First-principles data

LAK on r²SCAN geometries predicts that an O atom (bonded to 4 In; 2.58 Å from the defect) at an O vacancy (charge 0; the missing O was bonded to 4 In; nearest metals In at 1.8 Å, In at 1.9 Å, In at 2.2 Å, In at 2.9 Å and In at 3.5 Å) in amorphous In2O3 (remark: such values missed their lab check; a learned potential made the glass; it may ionize in a larger cell) has a C_Q(¹⁷O) of 2.90 MHz.
r²SCAN predicts that an O atom (bonded to 2 Ga and 1 Zn; to 1 In, 2 Ga and 1 Zn without the defect; 3.20 Å from the defect) at an O vacancy with one H 2.6 Å away (charge -1; as H on metal; the missing O was bonded to 2 In and 1 Zn; the metals nearest to the vacant site are In at 1.5 Å, In at 1.9 Å, Zn at 3.3 Å, Zn at 3.4 Å and Zn at 3.5 Å) in amorphous InGaZnO4 of low density (5.53 g/cm³) (remark: such values missed their lab check; a learned potential made the glass; the structure isn't a minimum in HSE06; metals trap two of the electrons, and in HSE06 such forms are almost never as stable as charge +1) has a C_Q(¹⁷O) of 3.60 MHz and a quadrupole asymmetry parameter η of 0.51.
LAK on r²SCAN geometries gives an O atom (bonded to 3 In and 1 Zn; 3.36 Å from the defect) at interstitial H (charge -1; as H on metal; nearest metals In at 1.8 Å, In at 1.9 Å, Zn at 2.7 Å, Zn at 3.0 Å and In at 3.2 Å) in In-Ga-Zn oxide (amorphous, 2:1:1 metal atomic ratio) (remark: such values missed their lab check; a learned potential made the glass; usually not the lowest form at this charge) a C_Q(¹⁷O) of -3.42 MHz.
LAK on r²SCAN geometries gives an O atom (bonded to 2 Ga and 1 Zn; 2.57 Å from the defect) at an O vacancy holding one H (charge +1; as H on metal; the missing O was bonded to 1 Ga and 3 Zn; nearest metals Zn at 1.9 Å, Zn at 1.9 Å, Ga at 2.0 Å, Zn at 2.4 Å and Zn at 3.7 Å) in amorphous GaZnO_x (Ga/Zn = 1/1) (remark: such values missed their lab check; a learned potential made the glass) a C_Q(¹⁷O) of 4.56 MHz.
HSE06 on r²SCAN geometries gives an O atom (bonded to 2 In, 1 Ga and 1 Zn; 2.72 Å from the defect) at interstitial H (charge -1; as H on metal; nearest metals In at 1.9 Å, In at 2.1 Å, Ga at 2.8 Å, In at 3.0 Å and Ga at 3.0 Å) in In-Ga-Zn oxide (amorphous, 1:4:1 metal atomic ratio) (remark: such values missed their lab check; a learned potential made the glass; usually not the lowest form at this charge; the sign means little, as η is near 1) a C_Q(¹⁷O) of 2.63 MHz.
r²SCAN predicts that an O atom (bonded to 1 Ga and 3 Zn; to 1 Ga and 2 Zn without the defect; 3.97 Å from the defect) at interstitial H (charge +1; as a hydroxyl; nearest metals Ga at 2.3 Å, Ga at 2.6 Å, Ga at 2.7 Å, Ga at 3.1 Å and Ga at 3.3 Å) in amorphous Ga-Zn oxide (Ga:Zn = 2:1) (remark: such values missed their lab check; a learned potential made the glass; includes a lasting rearrangement of the glass; the sign means little, as η is near 1) has a C_Q(¹⁷O) of -3.35 MHz and a quadrupole asymmetry parameter η of 0.99.
r²SCAN with semicore states predicts that an O atom (bonded to 3 Ga at 1.81 to 2.23 Å) in amorphous GaZnO_x (Ga/Zn = 5/1) (pristine, quenched model 6) (remark: such values missed their lab check; a learned potential made the glass) has a C_Q(¹⁷O) of 5.35 MHz.
r²SCAN gives an O atom (bonded to 1 In and 2 Ga; 3.30 Å from the defect) at an O vacancy holding one H (charge +1; as H on metal; the missing O was bonded to 3 Ga; nearest metals Ga at 1.9 Å, Ga at 1.9 Å, Ga at 2.6 Å, In at 3.2 Å and Ga at 3.3 Å) in amorphous InGaO_x (In/Ga = 1/2) (remark: such values missed their lab check; a learned potential made the glass) a C_Q(¹⁷O) of 5.26 MHz and a quadrupole asymmetry parameter η of 0.45.
r²SCAN predicts that an O atom (bonded to 1 In and 3 Zn; 3.56 Å from the defect) at an O vacancy holding one H (charge -1; as H on metal; the missing O was bonded to 1 In and 3 Zn; nearest metals Zn at 1.6 Å, Zn at 1.9 Å, In at 2.1 Å, Zn at 2.5 Å and Zn at 3.1 Å) in amorphous InZnO_x (In/Zn = 1/5) (remark: such values missed their lab check; a learned potential made the glass; it may ionize in a larger cell; metals trap two of the electrons, and in HSE06 such forms are almost never as stable as charge +1; the sign means little, as η is near 1) has a C_Q(¹⁷O) of -3.96 MHz and a quadrupole asymmetry parameter η of 0.91.
HSE06 on r²SCAN geometries gives an O atom (bonded to 4 Zn; 2.69 Å from the defect) at an O vacancy with one H 2.6 Å away (charge -1; as H on metal; the missing O was bonded to 4 Zn; the metals nearest to the vacant site are Zn at 1.5 Å, Zn at 1.6 Å, Zn at 1.8 Å, Zn at 2.1 Å and Zn at 3.5 Å) in amorphous GaZnO_x (Ga/Zn = 1/2) (remark: such values missed their lab check; a learned potential made the glass; metals trap two of the electrons, and in HSE06 such forms are almost never as stable as charge +1) a C_Q(¹⁷O) of -3.28 MHz.
LAK on r²SCAN geometries gives an O atom (bonded to 4 In; 3.49 Å from the defect) at an O vacancy holding one H (charge +1; as H on metal; the missing O was bonded to 3 In and 1 Ga; nearest metals In at 2.1 Å, In at 2.1 Å, Ga at 2.4 Å, In at 2.6 Å and In at 3.6 Å) in amorphous InGaO_x (In/Ga = 3/1) (remark: such values missed their lab check; a learned potential made the glass) a C_Q(¹⁷O) of 1.16 MHz.
r²SCAN with semicore states predicts that an O atom (bonded to 1 In, 2 Ga and 1 Zn at 1.90 to 2.25 Å) in In-Ga-Zn oxide (amorphous, 5:1:3 metal atomic ratio) (pristine, quenched model 6) (remark: such values missed their lab check; a learned potential made the glass) has a C_Q(¹⁷O) of 1.61 MHz.
r²SCAN with semicore states predicts that an O atom (bonded to 1 In and 2 Ga at 1.83 to 2.16 Å) in In-Ga-Zn oxide (amorphous, 2:3:1 metal atomic ratio) (pristine, quenched model 3) (remark: such values missed their lab check; a learned potential made the glass) has a C_Q(¹⁷O) of 4.80 MHz.
r²SCAN gives an O atom (bonded to 1 In, 1 Ga and 1 Zn; 3.24 Å from the defect) at an O vacancy with one H 2.7 Å away (charge -1; as H on metal; the missing O was bonded to 1 In, 1 Ga and 1 Zn; the metals nearest to the vacant site are Zn at 1.8 Å, In at 1.8 Å, In at 2.8 Å, In at 2.9 Å and Ga at 3.1 Å) in In-Ga-Zn oxide (amorphous, 4:2:3 metal atomic ratio) (remark: such values missed their lab check; a learned potential made the glass; metals trap two of the electrons, and in HSE06 such forms are almost never as stable as charge +1) a C_Q(¹⁷O) of 3.99 MHz and a quadrupole asymmetry parameter η of 0.30.
LAK on r²SCAN geometries predicts that an O atom (bonded to 3 In and 1 Ga at 1.86 to 2.65 Å) in In-Ga-Zn oxide (amorphous, 3:1:1 metal atomic ratio) (pristine, quenched model 6) (remark: such values missed their lab check; a learned potential made the glass; the sign means little, as η is near 1) has a C_Q(¹⁷O) of -2.02 MHz.
r²SCAN gives an O atom (neighbours Ga at 1.89 Å (which has 4 O), In at 2.10 Å (5 O), In at 2.18 Å (6 O), In at 2.33 Å (5 O); 2.7 Å from the defect) at interstitial H (charge -1; as H on metal; nearest metals In at 1.9 Å, In at 2.0 Å, Zn at 2.3 Å, Zn at 2.8 Å and In at 3.2 Å) in In-Ga-Zn oxide (amorphous, 3:1:2 metal atomic ratio) (remark: such values missed their lab check; a learned potential made the glass; usually not the lowest form at this charge) a C_Q(¹⁷O) of 2.78 MHz and a quadrupole asymmetry parameter η of 0.80.
LAK on r²SCAN geometries predicts that an O atom (bonded to 3 In and 1 Ga; 3.48 Å from the defect) at interstitial H (charge -1; as a hydroxyl; nearest metals In at 2.5 Å, In at 2.5 Å, In at 2.6 Å, In at 2.8 Å and Ga at 3.0 Å) in amorphous InGaO_x (In/Ga = 1/1) (remark: such values missed their lab check; a learned potential made the glass; metals trap two of the electrons, and in HSE06 such forms are almost never as stable as charge +1; includes a lasting rearrangement of the glass) has a C_Q(¹⁷O) of 1.83 MHz.
LAK on r²SCAN geometries predicts that an O atom (bonded to 2 In and 1 Zn; 1.52 Å from the defect) at interstitial H (charge -1; as a hydroxyl; nearest metals Zn at 2.3 Å, Zn at 2.5 Å, In at 2.6 Å, In at 2.6 Å and In at 2.8 Å) in amorphous InZnO_x (In/Zn = 1/2) (remark: such values missed their lab check; a learned potential made the glass; it may ionize in a larger cell; metals trap two of the electrons, and in HSE06 such forms are almost never as stable as charge +1; includes a lasting rearrangement of the glass) has a C_Q(¹⁷O) of 2.82 MHz.
LAK on r²SCAN geometries gives an O atom (bonded to 2 In, 1 Ga and 1 Zn; 3.84 Å from the defect) at an O vacancy (charge 0; the missing O was bonded to 2 In and 1 Zn; nearest metals In at 1.9 Å, Zn at 2.3 Å, Zn at 2.6 Å, In at 2.7 Å and Zn at 3.2 Å) in In-Ga-Zn oxide (amorphous, 2:1:2 metal atomic ratio) (remark: such values missed their lab check; a learned potential made the glass; it may ionize in a larger cell) a C_Q(¹⁷O) of -1.48 MHz.
LAK on r²SCAN geometries predicts that an O atom (bonded to 2 In and 1 Ga at 1.87 to 2.37 Å) in In-Ga-Zn oxide (amorphous, 3:2:1 metal atomic ratio) (pristine, quenched model 6) (remark: such values missed their lab check; a learned potential made the glass) has a C_Q(¹⁷O) of 3.83 MHz.
LAK on r²SCAN geometries predicts that an O atom (bonded to 1 Ga and 2 Zn; 2.97 Å from the defect) at an O vacancy holding two H (charge +2; as one H on metal and a hydroxyl; the missing O was bonded to 4 Zn; nearest metals Zn at 1.8 Å, Zn at 2.1 Å, Zn at 2.7 Å, Zn at 2.9 Å and Ga at 3.5 Å) in In-Ga-Zn oxide (amorphous, 1:3:6 metal atomic ratio) (remark: such values missed their lab check; a learned potential made the glass) has a C_Q(¹⁷O) of 3.89 MHz.
HSE06 on r²SCAN geometries predicts that an O atom (bonded to 4 Zn; 3.42 Å from the defect) at an O vacancy (charge +2; the missing O was bonded to 2 In and 2 Zn; nearest metals In at 2.3 Å, In at 2.6 Å, Zn at 2.7 Å, Zn at 3.0 Å and Zn at 3.1 Å) in In-Ga-Zn oxide (amorphous, 2:1:3 metal atomic ratio) (remark: such values missed their lab check; a learned potential made the glass) has a C_Q(¹⁷O) of -2.30 MHz.
HSE06 on r²SCAN geometries predicts that an O atom (bonded to 4 In; to 3 In without the defect; 2.74 Å from the defect) at an O vacancy holding two H (charge 0; as two H on metals; the missing O was bonded to 1 In and 2 Zn; nearest metals Zn at 1.9 Å, In at 2.1 Å, Zn at 2.1 Å, Zn at 2.8 Å and Zn at 3.0 Å) in In-Ga-Zn oxide (amorphous, 5:1:6 metal atomic ratio) (remark: such values missed their lab check; a learned potential made the glass; includes a lasting rearrangement of the glass) has a C_Q(¹⁷O) of 3.43 MHz.
HSE06 on r²SCAN geometries gives an O atom (bonded to 4 In; 3.77 Å from the defect) at interstitial H (charge -1; as a hydroxyl; nearest metals Zn at 2.4 Å, In at 2.6 Å, In at 2.7 Å, In at 3.0 Å and In at 3.3 Å) in In-Ga-Zn oxide (amorphous, 4:1:1 metal atomic ratio) (remark: such values missed their lab check; a learned potential made the glass; metals trap two of the electrons, and in HSE06 such forms are almost never as stable as charge +1; includes a lasting rearrangement of the glass) a C_Q(¹⁷O) of -1.03 MHz.